Calculated properties

With r2SCAN meta-GGA, we obtain for the (100) surface of NiAlNO (P4/nmm) (3.5 Å film) a calculated band gap of 0.44 eV. With optB88-vdW, we obtain for Ga3AlN4 (R3m) a calculated band gap of 2.33 eV. When Al0.25Ga0.75N (alloy, amorphous) is measured, the optical gap is 4.1 eV (film, from transmission cutoff near 300 nm, UV-visible transmission). Calculations on a (010) slab of intermetallic FeZn2 (Cmcm) (13.9 Å film) with HSE06 hybrid DFT yield a calculated band gap of 0.00 eV. With HSE06 hybrid DFT, we obtain for the (11-20) surface of YScAu2Ge2 (P3m1) (6.5 Å film) a calculated band gap of 0.00 eV. Calculations on AuGeP2 (I-42d) with HSE06 hybrid DFT yield a calculated band gap of 0.00 eV. Calculations on a (110) slab of magnesium ruthenium iridium germanide (MgRuIrGe) (F-43m) (6.4 Å film) with WC yield a calculated band gap of 0.00 eV. With r2SCAN meta-GGA, we obtain for a (010) slab of SrH2PbO2Br2 (Cm) (10.1 Å film) a calculated band gap of 3.70 eV. Calculations on Sr2ZnAsBi (Cmc21) with r2SCAN0 (remark: doubtful) yield a calculated band gap of 1.49 eV.